formula & case & functional & remark & result \\
\hline
a-In-Zn-O (cation ratio In:Zn = 1:1) & Zn atom (neighbours O at 1.91, 1.94, 2.16 and 2.26 Å; nearest metal Zn at 2.87 Å; 1.75 Å from the defect) at an O vacancy (charge +2; the missing O was bonded to 3 In and 1 Zn; nearest metals Zn at 1.8 Å, In at 2.5 Å, In at 2.7 Å, In at 2.7 Å and Zn at 3.0 Å) & r2SCAN ΔSCF & not checked against measurements; a learned potential made the glass; includes a lasting rearrangement of the glass; without the cell's charged background, about 0.2 eV higher per unit of positive charge & Zn 2p XPS binding energy shift vs. the mean over Zn atoms in the defect-free film 1.08 eV \\
a-In-Zn-O (cation ratio In:Zn = 1:5) & Zn atom (neighbours O at 1.95, 1.96 and 2.04 Å; H at 1.68 Å; nearest metal Zn at 2.97 Å; 1.68 Å from the defect) at an O vacancy holding two H (charge +2; as one H on metal and a hydroxyl; the missing O was bonded to 2 In and 2 Zn; nearest metals Zn at 1.8 Å, In at 2.4 Å, In at 2.4 Å, Zn at 2.8 Å and Zn at 3.6 Å) & r2SCAN ΔSCF & not checked against measurements; a learned potential made the glass; without the cell's charged background, about 0.2 eV higher per unit of positive charge & Zn 2p XPS binding energy shift vs. the mean over Zn atoms in the defect-free film 0.12 eV \\
amorphous indium gallium zinc oxide with an atomic ratio of In:Ga:Zn = 1:3:6 & Zn atom (neighbours O at 1.92, 2.09 and 2.15 Å; H at 1.62 Å; nearest metal Ga at 2.85 Å; 1.62 Å from the defect) at an O vacancy holding one H (charge -1; as H on metal; the missing O was bonded to 3 In and 1 Zn; nearest metals In at 2.1 Å, Zn at 2.3 Å, In at 2.4 Å, In at 2.4 Å and In at 3.1 Å) & HSE06 ΔSCF on r2SCAN geometries & not checked against measurements; a learned potential made the glass; it may ionize in a larger cell; metals trap two of the electrons, and in HSE06 such forms are almost never as stable as charge +1; without the cell's charged background, about 0.2 eV higher per unit of positive charge & Zn 2p XPS binding energy shift vs. the mean over Zn atoms in the defect-free film 0.30 eV \\
zinc-blende ZnS & hydrogen interstitial defect next to a hydrogen interstitial defect, charge 0, atom: Zn with 4 S at 2.32 to 2.34 Å, 4.4 Å from the defect & r2SCAN ΔSCF & such values missed their lab check, which had only other elements & Zn 2p core-electron binding energy shift (ΔCEBE) relative to the pristine lattice -0.03 eV; initial-state term of ΔE_B(Zn 2p) (defective minus perfect crystal) -0.02 eV; final-state term of the Zn 2p CLS (referenced to the defect-free bulk) -0.01 eV \\